rev-vdW-DF2 predicts that the band of the symmetric C-H stretch of CH3 bonded to O (8 modes per cell) on (101) surface of α-cristobalite SiO2 with 4.9 OCH3 groups per nm² (1.6 nm² cell) (remark: such values missed their lab check in r2SCAN+rVV10) has a mean harmonic wavenumber weighted by IR intensity of 2916 cm⁻¹.
r2SCAN+rVV10 gives the band of the scissor of SiH2 bonded to two Si (one mode per cell) at the reacting site before the step H* + H* → H2(g) (with one atom from each of two neighbouring top atoms that aren't dimerised (SiH-H and GeH-H); each site atom also has an outer H) on H:Si(001)-2×1 (2.4 nm² cell) a harmonic wavenumber of 911 cm⁻¹ and a ν̃_harm with H replaced by ²H of 657 cm⁻¹.